Relaxed structures from a DFT study of the reaction N2O* → N2* + O* on Ir(111) precovered with 2.9 PF3 per nm²

They can include metastable forms and reference structures, such as a clean host or a free molecule. Learned potentials proposed many of the starting structures, and made any amorphous part.

A slab (F9Ir96P3), relaxed in rev-vdW-DF2 with the first 64 atoms held:
108
Lattice="10.9144 0 0 -5.4572 9.4522 0 0 0 27.5" pbc="T T F"
Ir 1.364 0.788 6
Ir 4.093 0.788 6
Ir 6.822 0.788 6
Ir 9.55 0.788 6
Ir 0 3.151 6
Ir 2.729 3.151 6
Ir 5.457 3.151 6
Ir 8.186 3.151 6
Ir -1.364 5.514 6
Ir 1.364 5.514 6
Ir 4.093 5.514 6
Ir 6.822 5.514 6
Ir -2.729 7.877 6
Ir 0 7.877 6
Ir 2.729 7.877 6
Ir 5.457 7.877 6
Ir 0 0 8.228
Ir 2.729 0 8.228
Ir 5.457 0 8.228
Ir 8.186 0 8.228
Ir -1.364 2.363 8.228
Ir 1.364 2.363 8.228
Ir 4.093 2.363 8.228
Ir 6.822 2.363 8.228
Ir -2.729 4.726 8.228
Ir 0 4.726 8.228
Ir 2.729 4.726 8.228
Ir 5.457 4.726 8.228
Ir -4.093 7.089 8.228
Ir -1.364 7.089 8.228
Ir 1.364 7.089 8.228
Ir 4.093 7.089 8.228
Ir 0 1.575 10.456
Ir 2.729 1.575 10.456
Ir 5.457 1.575 10.456
Ir 8.186 1.575 10.456
Ir -1.364 3.938 10.456
Ir 1.364 3.938 10.456
Ir 4.093 3.938 10.456
Ir 6.822 3.938 10.456
Ir -2.729 6.301 10.456
Ir 0 6.301 10.456
Ir 2.729 6.301 10.456
Ir 5.457 6.301 10.456
Ir -4.093 8.665 10.456
Ir -1.364 8.665 10.456
Ir 1.364 8.665 10.456
Ir 4.093 8.665 10.456
Ir 1.364 0.788 12.684
Ir 4.093 0.788 12.684
Ir 6.822 0.788 12.684
Ir 9.55 0.788 12.684
Ir 0 3.151 12.684
Ir 2.729 3.151 12.684
Ir 5.457 3.151 12.684
Ir 8.186 3.151 12.684
Ir -1.364 5.514 12.684
Ir 1.364 5.514 12.684
Ir 4.093 5.514 12.684
Ir 6.822 5.514 12.684
Ir -2.729 7.877 12.684
Ir 0 7.877 12.684
Ir 2.729 7.877 12.684
Ir 5.457 7.877 12.684
Ir -1.362 2.363 14.891
Ir 1.362 2.361 14.895
Ir 4.105 2.365 14.887
Ir 6.829 2.373 14.913
Ir -0.001 4.738 14.91
Ir 2.736 4.735 14.895
Ir 5.472 4.722 14.909
Ir 8.183 4.718 14.911
Ir -4.089 7.083 14.892
Ir -1.353 7.073 14.91
Ir 1.36 7.08 14.911
Ir 4.095 7.098 14.916
Ir -2.729 9.445 14.899
Ir 0.015 9.449 14.897
Ir 2.74 9.442 14.914
Ir 5.446 9.439 14.91
Ir 0.021 1.587 17.067
Ir 2.741 1.57 17.07
Ir 5.449 1.56 17.069
Ir 8.206 1.569 17.07
Ir -1.343 3.912 17.064
Ir 1.392 3.911 17.074
Ir 4.082 3.925 17.069
Ir -2.733 6.313 17.07
Ir 2.751 6.276 17.067
Ir 5.479 6.294 17.066
Ir -4.058 8.661 17.074
Ir -1.362 8.681 17.07
Ir 1.355 8.676 17.067
Ir 6.834 3.928 17.305
Ir 0.013 6.295 17.295
Ir 4.109 8.659 17.295
P 6.814 3.925 19.46
P 0.024 6.265 19.451
P 4.115 8.672 19.452
F 10.514 0.22 20.212
F 7.753 2.93 20.234
F 5.477 3.603 20.217
F -0.651 5.062 20.207
F 7.196 5.239 20.232
F 1.399 6.254 20.214
F -0.659 7.436 20.243
F 4.51 7.362 20.226
F 2.783 8.993 20.222
